{"formula": "Cu2MoCl6", "case": "sheet", "xc": "HISS", "EA [eV]": 5.99}
{"formula": "TiS2", "sg": "I41/amd", "case": "Mo substituting for Ti, 1 in 8", "xc": "PBEsol", "remark": "doubtful", "substitution energy [eV]": 2.29}
{"formula": "NiAuSn4", "sg": "No. 123", "xc": "HSE06", "DOS near EF (about ±0.2 eV) [states/eV per atom]": 0.343}
{"formula": "(11-20)-oriented CsPtF6 surface", "sg": "No. 166", "case": "film thickness 12.0 Å", "xc": "HSEsol+SOC", "theoretical energy gap [eV]": 0.00}
{"formula": "Sc4N2Te3", "sg": "Pnma", "case": "Cl substituting for Te (4-fold site), 1 in 12", "xc": "HSE06", "theoretical widest band gap in the vicinity of the Fermi level [eV]": 1.526, "theoretical energy gap between occupied and unoccupied states [eV]": 0.000, "total spin magnetic moment of the cell [μ_B]": 1, "maximum atom-resolved spin moment [μ_B]": 0.169}
{"formula": "NaLi2BiBr6", "sg": "No. 146", "case": "neutral Na monovacancy (VNa), vs. pure elements, 40 atoms/cell", "xc": "PBEsol", "E_form [eV]": 3.99}
{"formula": "ScNi4Ga", "sg": "No. 216", "case": "neutral Ga monovacancy (VGa), vs. pure elements, 24 atoms/cell", "xc": "PBEsol", "E_form [eV]": 2.34}
{"formula": "(110)-oriented VMnGa surface", "sg": "No. 107", "case": "film thickness 12.6 Å", "xc": "HSE06", "work function Φ [eV]": 4.65}
{"formula": "(001)-oriented Mo2VO6 surface", "sg": "No. 136", "case": "film thickness 4.2 Å", "xc": "HSE06", "theoretical energy gap [eV]": 1.93}
{"formula": "TaMo3Ge7Si", "sg": "No. 6", "case": "neutral antisite Mo on the Ge sublattice (MoGe) (next to 4 Ge, 3 Mo and 1 Ta), 24-site supercell", "xc": "HSE06", "DOS near EF (about ±0.4 eV) [states/eV per atom]": 0.184}
{"formula": "MgPbF6", "sg": "No. 148", "case": "Bi-on-Pb substitution (BiPb), 1 in every 4 substituted", "xc": "LDA", "remark": "doubtful: it includes the strain energy of another functional's geometry", "substitution energy [eV]": -0.28}
{"formula": "In3Se", "sg": "C2/m", "xc": "mBEEF", "DOS near EF (about ±0.4 eV) [states/eV per atom]": 0.361}
{"formula": "Ca6Cu2N4SO", "sg": "I4/mmm", "xc": "r2SCAN", "DOS near EF (about ±0.4 eV) [states/eV per atom]": 0.472, "mixing enthalpy with respect to P4/mmm Ca3CuN2O and P4/mmm Ca3CuN2S [meV per atom]": 29.22}
{"formula": "A15 Mo3Ir", "case": "Pb-on-Ir substitution (PbIr), x_Pb = 12.5%", "xc": "HSEsol", "DOS near EF (about ±0.4 eV) [states/eV per atom]": 0.803}
{"formula": "AlB2-type zirconium diboride", "xc": "WC", "DOS near EF (about ±0.2 eV) [states/eV per atom]": 0.107}
{"formula": "InCrS3", "case": "P-on-S substitution (PS) (next to 1 Cr and 2 In) in a sheet, 1 in every 12 substituted", "xc": "MS0", "theoretical widest band gap in the vicinity of the Fermi level [eV]": 0.592, "theoretical energy gap between occupied and unoccupied states [eV]": 0.000}